Simulation summary

Mn5C3 in #140, in the Mn5B3 lattice by r2SCAN (remark: doubtful: a control may not isolate what it is meant to, or may not be quite as described) → elastic tensor component C44 83.34 GPa, max. atomic spin moment ms 2.597 Bohr magnetons
ScNi2Cd in #225 by LDA → elastic tensor component C44 83.88 GPa, Poisson's ratio (Hill) 0.381
MnAl2GeO6 in #146 by HSE06 → elastic tensor component C44 96.35 GPa, max. atomic spin moment ms 4.307 Bohr magnetons, Poisson's ratio (Hill) 0.282, aggregate compressional wave velocity VP 8.682 km s⁻¹, speed of sound (shear waves, polycrystal) 4.781 km s⁻¹, Debye temperature (elastic) 754.0 K
Co5Ga4Al in P4/mmm by PET-OMat-S (machine-learned potential) → elastic tensor component C44 108.6 GPa, Poisson's ratio (Hill) 0.330, aggregate compressional wave velocity VP 5.568 km s⁻¹, speed of sound (shear waves, polycrystal) 2.808 km s⁻¹, Debye temperature (elastic) 410.5 K
Zr3PtPdNiCd3 in P-62m by MACE-MPA-0 (machine-learned potential) → elastic tensor component C44 49.23 GPa, Poisson's ratio (Hill) 0.381, aggregate compressional wave velocity VP 4.069 km s⁻¹, speed of sound (shear waves, polycrystal) 1.782 km s⁻¹, Debye temperature (elastic) 224.4 K
HgInPS in #160 by PBEsol → elastic tensor component C44 21.67 GPa, Poisson's ratio (Hill) 0.327, aggregate compressional wave velocity VP 3.927 km s⁻¹, speed of sound (shear waves, polycrystal) 1.990 km s⁻¹, Debye temperature (elastic) 226.0 K
ordered Ba0.5Sr0.5F in #166 by LDA → elastic tensor component C44 18.18 GPa, Poisson's ratio (Hill) 0.344, aggregate compressional wave velocity VP 4.340 km s⁻¹, speed of sound (shear waves, polycrystal) 2.115 km s⁻¹, Debye temperature (elastic) 240.0 K
Ca2IrZnO6 in #146 by MACE-MPA-0 (machine-learned potential) → elastic tensor component C44 28.70 GPa, Poisson's ratio (Hill) 0.357, aggregate compressional wave velocity VP 5.004 km s⁻¹, speed of sound (shear waves, polycrystal) 2.361 km s⁻¹, Debye temperature (elastic) 343.0 K
In3Al2As4Sb in #160 by SevenNet-l3i5 (machine-learned potential) → elastic tensor component C44 18.99 GPa, Poisson's ratio (Hill) 0.317, HV (empirical estimate) 3.235 GPa, aggregate compressional wave velocity VP 4.106 km s⁻¹, speed of sound (shear waves, polycrystal) 2.123 km s⁻¹, Debye temperature (elastic) 231.3 K
Mg4SSe2Te in #121 by PET-MAD-S 1.6 (machine-learned potential) → elastic tensor component C44 25.56 GPa, Poisson's ratio (Hill) 0.333, aggregate compressional wave velocity VP 4.690 km s⁻¹, speed of sound (shear waves, polycrystal) 2.348 km s⁻¹, Debye temperature (elastic) 261.2 K
TaW4 in I4/m by EAM (force field) → elastic tensor component C44 142.9 GPa, Poisson's ratio (Hill) 0.292, aggregate compressional wave velocity VP 4.955 km s⁻¹, speed of sound (shear waves, polycrystal) 2.687 km s⁻¹, Debye temperature (elastic) 352.7 K [experiment: Ta0.20W0.80 (alloy, A2 (bcc), Im-3m): Debye temperature = 354 K (calorimetric, low-temperature limit)]
TlAu2Sb in #123 by SevenNet-l3i5 (machine-learned potential) → elastic tensor component C44 4.27 GPa, Poisson's ratio (Hill) 0.431, aggregate compressional wave velocity VP 2.433 km s⁻¹, speed of sound (shear waves, polycrystal) 0.849 km s⁻¹, Debye temperature (elastic) 97.88 K